First-principles data

[r²SCAN+rVV10] Lu-doped wurtzite GaN with Lu on 8.33% of cation sites, (0001) film, equibiaxial strain +1%, one SQS realization, cell contents Ga44Lu4N48: crystal density = 6.481 g/cm^3, effective polar phonon frequency for E ⊥ c = 530 cm^-1, ω_eff,∥ of the polar phonons (∥ c) = 497 cm^-1